Calculated properties

Task: estimate the DFT (r2SCAN) result for HfWMn4 [F-43m].
Answer: elastic stiffness constant C11 227 GPa, elastic stiffness constant C12 58.7 GPa and elastic stiffness constant C44 93.8 GPa

Q: What does r²SCAN+rVV10 give for RbCuZrTe3 [P21/m]?
A: The mean atomic volume is 31 Å³ per atom.

Q: What does DFT (r2SCAN) give for Rh2CuSb [I4/mmm]?
A: The small-sphere absorption in water over the 400–700 nm range is 19 μm²/μm³ and the small-sphere absorption in water over the 700–1350 nm range is 6.4 μm²/μm³.

Task: estimate the DFT (r2SCAN) result for BaRh5Sb3 [Cmcm].
Answer: average Bader charge of Ba 1.33 e, average Bader charge of Rh -0.45 e and average Bader charge of Sb 0.31 e

Q: What does r²SCAN+rVV10 give for SrSnSe3 [Pnma]?
A: The mean atomic volume is 26 Å³ per atom.

Q: What does r²SCAN + SOC give for Rb2MnF6 [P63mc]?
A: The orbital moment μL of Mn for spins parallel to the c axis is -0.017 μ_B and the orbital moment per Mn atom (M ∥ a) is -0.017 μ_B.

Task: estimate the DFT (r2SCAN) result for Sc3Rh4Ga8 [Fm-3m].
Answer: enthalpy of formation -0.8 eV/atom

Q: What does r²SCAN+rVV10 give for MnPdTe6 [R-3]?
A: The Mn 3d PDOS at EF (states/eV/Mn atom) is 0.51, the Pd 4d PDOS at EF (states/eV/Pd atom) is 0.24, the Te 5s PDOS at EF (states/eV/Te atom) is 0.021 and the Te 5p PDOS at EF (states/eV/Te atom) is 0.44.

Task: estimate the DFT (r2SCAN) result for Sc2Ni6C [P4/mmm].
Answer: number of electrons in occupied 3d states per Sc atom 2.0, centroid of the occupied Sc 3d PDOS (EF = 0) -2.98 eV, number of electrons in occupied 3d states per Ni atom 8.8, centroid of the occupied Ni 3d PDOS (EF = 0) -2.37 eV, number of electrons in occupied 2p states per C atom 3.6 and centroid of the occupied C 2p PDOS (EF = 0) -5.83 eV

Q: What does r²SCAN shifted to the HSE06 gap give for Ba2La4Ti5O18 [R3m]?
A: The refractive index at 589 nm (E ⊥ c) is 2.36 and the refractive index at 589 nm for light polarized along c is 2.31.

Q: What does r²SCAN+rVV10 give for TlInPaBr6 [P-31c]?
A: The enthalpy of formation is -1.3 eV/atom.

Q: What does r²SCAN+U give for CrV3Sb2(PO4)6 [P1]?
A: The total magnetic moment per atom is 0.0 Bohr magnetons per atom.